Q: What does r2SCAN+D3(BJ) give for a neutral F interstitial in Sc2IrBiO8 (space group Cmmm) (24-atom cell, from the pure elements) (remark: not the ground state; doubtful: it includes the strain energy of another functional's geometry)?
A: The E<sub>form</sub> is -0.52 eV.